HSE06 run on Ba2AuN2 (space group P-1), V(Ba)⁰ defect, 30-atom host supercell, chemical potentials taken from the elemental phases (remark: doubtful: it includes the strain energy of another functional's geometry) finished: formation energy = 2.59 eV
r²SCAN+rVV10 run on Ir7Ga (space group Fm-3m), C(i)⁰ defect, 32-atom simulation cell, Ga-rich chemical potentials (remark: doubtful: it includes the strain energy of another functional's geometry) finished: formation energy = 2.68 eV
PBEsol run on altaite (lead telluride), Pb(Te)⁰ defect, 32-atom simulation cell, Te-rich chemical potentials (remark: doubtful) finished: formation energy = 2.63 eV
PBEsol run on NaSeAsS (space group Cc), S(Se)⁰ defect, 32-atom host supercell, chemical potentials taken from the elemental phases finished: formation energy = -0.10 eV
r2SCAN run on Rh2CuSi (space group P4/mmm), He(i)⁰ defect, 32-atom host supercell, chemical potentials taken from the elemental phases finished: formation energy = 4.11 eV
PET-OMAD-S (machine-learned potential) run on La2Pt3AgSn4 (space group P-4m2), V(La)⁰ defect, 30-atom host supercell, chemical potentials taken from the elemental phases finished: formation energy = 3.80 eV
PBEsol run on CoNiCuAl2 (space group P3m1), Co(i)⁰ defect, 30-atom host supercell, chemical potentials taken from the elemental phases finished: formation energy = -1.33 eV
r²SCAN+SOC run on Ti4TaV3Si8 (space group Pmm2), Vac(Ti)⁰ defect (site 3 of 4), 32-atom host supercell, chemical potentials taken from the elemental phases (remark: doubtful: it includes the strain energy of another functional's geometry) finished: formation energy = 1.93 eV
SevenNet-l3i5 (machine-learned potential) run on PtPdAg14 (space group Amm2), Pt(Ag)⁰ defect (site 2 of 7), 32-atom host supercell, chemical potentials taken from the elemental phases finished: formation energy = 0.06 eV
WC run on lithium hydrogen selenide (space group Cc), V(Li)⁰ defect, 72-atom host supercell, chemical potentials taken from the elemental phases (remark: doubtful: it includes the strain energy of another functional's geometry) finished: formation energy = 3.40 eV
HSE06 run on Cs3RbK2Bi2 (space group P3m1), neutral K vacancy (9-fold site), 32-atom cell, from the pure elements (remark: doubtful: it includes the strain energy of another functional's geometry) finished: formation energy = 1.34 eV
PBEsol run on ordered AlAs0.5Sb0.5 (space group R-3m), H(i)⁰ defect, 28-atom host supercell, chemical potentials taken from the elemental phases finished: formation energy = 0.71 eV
LDA run on TiNi3Si4 (space group Pmc21), V(Ni)⁰ defect (8-fold site), 32-atom host supercell, chemical potentials taken from the elemental phases (remark: doubtful: it includes the strain energy of another functional's geometry) finished: formation energy = 1.99 eV
PBEsol run on Hg2ZnSe3 (space group P3m1), V(Hg)⁰ defect (site 1 of 2), 24-atom host supercell, chemical potentials taken from the elemental phases finished: formation energy = 1.83 eV
LDA run on ordered In0.4Al0.6N (space group R3m), V(Al)⁰ defect (site 2 of 3), 40-atom host supercell, chemical potentials taken from the elemental phases (remark: doubtful: it includes the strain energy of another functional's geometry) finished: formation energy = 9.38 eV
optB88-vdW run on PtPdTeSe3 (space group Pc), V(Se)⁰ defect (site 1 of 3), 24-atom host supercell, chemical potentials taken from the elemental phases (remark: doubtful: it includes the strain energy of another functional's geometry) finished: formation energy = 1.49 eV